First-principles data

Q: What does r2SCAN with spin–orbit coupling give for Sc(IO3)3 in R-3?
A: The valence spin splitting is 0.00 meV, the valence spin splitting coefficient α is 0.00 eV Å, the conduction spin splitting is 0.00 meV and the conduction spin splitting coefficient α is 0.00 eV Å.

Task: estimate the r2SCAN with spin–orbit coupling result for ZnF$_{6}$ in P$\bar{1}$.
Answer: valence spin splitting 0.00 meV, valence spin splitting coefficient α 0.00 eV Å, conduction spin splitting 0.00 meV and conduction spin splitting coefficient α 0.00 eV Å

Q: What does r2SCAN with spin–orbit coupling give for CsBiGeI$_{6}$ in P312?
A: The valence spin splitting is 120 meV, the conduction spin splitting is 24 meV and the conduction spin splitting coefficient α is 0.31 eV Å.

Task: estimate the r2SCAN with spin–orbit coupling result for LiCaUN3 in P21/m.
Answer: valence spin splitting 0.00 meV, valence spin splitting coefficient α 0.00 eV Å, conduction spin splitting 0.00 meV and conduction spin splitting coefficient α 0.00 eV Å

Task: estimate the r2SCAN with spin–orbit coupling result for BaSeO$_{3}$ in Pnma.
Answer: valence spin splitting 0.00 meV, valence spin splitting coefficient α 0.00 eV Å, conduction spin splitting 0.00 meV and conduction spin splitting coefficient α 0.00 eV Å

Task: estimate the r2SCAN with spin–orbit coupling result for Tl$_{2}$PdBrCl$_{3}$ in Amm2.
Answer: valence spin splitting 0.00 meV and conduction spin splitting 0.00 meV

Task: estimate the r2SCAN with spin–orbit coupling result for CaGe$_{3}$Cl$_{8}$ in Cm.
Answer: valence spin splitting 4 meV, conduction spin splitting 14 meV and conduction spin splitting coefficient α 0.12 eV Å

Q: What does r2SCAN with spin–orbit coupling give for BaBi$_{2}$Mo$_{4}$O$_{16}$ in C2/c?
A: The valence spin splitting is 0.00 meV, the valence spin splitting coefficient α is 0.00 eV Å, the conduction spin splitting is 0.00 meV and the conduction spin splitting coefficient α is 0.00 eV Å.

Q: What does r2SCAN with spin–orbit coupling give for Ba$_{2}$PoF$_{8}$ in Imm2?
A: The valence spin splitting is 7 meV, the conduction spin splitting is 20 meV and the conduction spin splitting coefficient α is 0.23 eV Å.

Task: estimate the r2SCAN with spin–orbit coupling result for AcCrO$_{4}$F in C2/m.
Answer: valence spin splitting 0.00 meV, valence spin splitting coefficient α 0.00 eV Å, conduction spin splitting 0.00 meV and conduction spin splitting coefficient α 0.00 eV Å

Q: What does r2SCAN with spin–orbit coupling give for Ac$_{2}$O$_{2}$(CN$_{2}$) in P$\bar{3}$m1?
A: The valence spin splitting is 0.00 meV, the valence spin splitting coefficient α is 0.00 eV Å, the conduction spin splitting is 0.00 meV and the conduction spin splitting coefficient α is 0.00 eV Å.

Q: What does r2SCAN with spin–orbit coupling give for Rb2KAl3F12 in R-3m?
A: The valence spin splitting is 0.00 meV, the valence spin splitting coefficient α is 0.00 eV Å, the conduction spin splitting is 0.00 meV and the conduction spin splitting coefficient α is 0.00 eV Å.

Task: estimate the r2SCAN with spin–orbit coupling result for C$_{3}$H$_{5}$KN$_{4}$O$_{3}$S in P2$_{1}$/c.
Answer: valence spin splitting 0.00 meV, valence spin splitting coefficient α 0.00 eV Å, conduction spin splitting 0.00 meV and conduction spin splitting coefficient α 0.00 eV Å

Task: estimate the r2SCAN with spin–orbit coupling result for In$_{4}$IBrCl$_{2}$ in P2/m.
Answer: valence spin splitting 0.00 meV, valence spin splitting coefficient α 0.00 eV Å, conduction spin splitting 0.00 meV and conduction spin splitting coefficient α 0.00 eV Å

Q: What does r2SCAN with spin–orbit coupling give for LuBiSe$_{3}$ in R3m?
A: The valence spin splitting is 97 meV, the valence spin splitting coefficient α is 0.94 eV Å, the conduction spin splitting is 280 meV and the conduction spin splitting coefficient α is 2.5 eV Å.

Q: What does r2SCAN with spin–orbit coupling give for SrLa$_{2}$Sc$_{2}$O$_{7}$ in I4/mmm?
A: The valence spin splitting is 0.00 meV, the valence spin splitting coefficient α is 0.00 eV Å, the conduction spin splitting is 0.00 meV and the conduction spin splitting coefficient α is 0.00 eV Å.

Task: estimate the r2SCAN with spin–orbit coupling result for Ti$_{3}$W$_{2}$O$_{12}$ in Pbcn.
Answer: valence spin splitting 0.00 meV, valence spin splitting coefficient α 0.00 eV Å, conduction spin splitting 0.00 meV and conduction spin splitting coefficient α 0.00 eV Å

Q: What does r2SCAN with spin–orbit coupling give for Tl$_{2}$TiW$_{3}$O$_{12}$ in R$\bar{3}$m?
A: The valence spin splitting is 0.00 meV, the valence spin splitting coefficient α is 0.00 eV Å, the conduction spin splitting is 0.00 meV and the conduction spin splitting coefficient α is 0.00 eV Å.

Task: estimate the r2SCAN with spin–orbit coupling result for KCa2TcN4 in Pmn21.
Answer: valence spin splitting 1 meV and conduction spin splitting 0.00 meV

Task: estimate the r2SCAN with spin–orbit coupling result for Ga$_{2}$Si$_{2}$O$_{7}$ in P2$_{1}$/c.
Answer: valence spin splitting 0.00 meV, valence spin splitting coefficient α 0.00 eV Å, conduction spin splitting 0.00 meV and conduction spin splitting coefficient α 0.00 eV Å

Q: What does r2SCAN with spin–orbit coupling give for Sr$_{5}$W$_{2}$N$_{7}$ in P$\bar{1}$?
A: The valence spin splitting is 0.00 meV, the valence spin splitting coefficient α is 0.00 eV Å, the conduction spin splitting is 0.00 meV and the conduction spin splitting coefficient α is 0.00 eV Å.

Q: What does r2SCAN with spin–orbit coupling give for VAsO$_{4}$ in Pnna?
A: The valence spin splitting is 0.00 meV, the valence spin splitting coefficient α is 0.00 eV Å, the conduction spin splitting is 0.00 meV and the conduction spin splitting coefficient α is 0.00 eV Å.

Q: What does r2SCAN with spin–orbit coupling give for Na2TlCl5 in Cmcm?
A: The valence spin splitting is 0.00 meV, the valence spin splitting coefficient α is 0.00 eV Å, the conduction spin splitting is 0.00 meV and the conduction spin splitting coefficient α is 0.00 eV Å.

Task: estimate the r2SCAN with spin–orbit coupling result for Li$_{4}$AgBr$_{5}$ in P3m1.
Answer: valence spin splitting 0.00 meV, conduction spin splitting 0.00 meV and conduction spin splitting coefficient α 0.07 eV Å